First-principles data

Compound & Space group & Theory & Remark & Net moment [μB per atom] \\
\hline
bismuth niobate & Cmc2₁ & r²SCAN & - & 0.00 \\
Cu₂FeRh₃O₇ & P6₃/mmc & r²SCAN+U & the magnetic order is undecided & 0.00 \\
Ti₂Pd₂In & P4/mbm & r²SCAN & the magnetic order is undecided & 0.03 \\
Bi2IrVTe6 & C2/m & r²SCAN+rVV10 & - & 0.00 \\
Co₃Ni₃P₂S & P-62m & r²SCAN & the magnetic order is undecided & 0.00 \\
Mg2Ti(CN2)N2 & I-4m2 & r²SCAN+rVV10 & - & 0.00 \\
TlPd₂TiO₅ & Pmmm & r²SCAN & the magnetic order is undecided & 0.00 \\
thallium antimony sulfide & R-3m & r²SCAN+rVV10 & - & 0.00 \\